At the PET-OMat-S+D3(BJ) (machine-learned potential) level, rhombohedral CdGa4Sb4Te [R3m] (remark: without LO-TO splitting) shows a highest Γ-point phonon frequency of 218 1/cm.

According to RS-DDH, Ba2CaPbSe4 [P2/m] has a calculated energy gap of 2.96 eV.

According to PBEsol, orthorhombic FeMn2Pt2Ni4 [Immm] (remark: not the ground state) has an atomic volume of 11.9 A^3/atom.

At the PBEsol+D3 level, rhombohedral ordered Cd0.2Zn0.8Se0.6Te0.4 [R3m] (remark: doubtful: the gap is so narrow that the bands may be crossed or inverted) shows a calculated energy gap of 0.03 eV.

According to MACE-MPA-0 (machine-learned potential), Ag2GaBSSe3 [P1] (+2% biaxial strain in the (001) plane, other dimensions held) has a strain energy of 6.657 meV/atom and an average in-plane stress (tensile positive) of 2.328 GPa.

According to AM05, trigonal ordered Cd0.5Mg0.5S0.25Te0.75 [P3m1] has a ΔE_f of -0.64 eV per atom.

According to PBEsol, cubic W6ZnSi [Pm-3] has a lowest ω_opt(Γ) (< 0 if imaginary) of 119.7 1/cm, an EPC constant λ of 0.434 and an electron mean free path λ (300 K) of 6.007 nm.

At the PBEsol+D3 level, Sr4Sb2O [I4mm] (remark: doubtful) shows a θ_D from elastic constants of 266.2 K.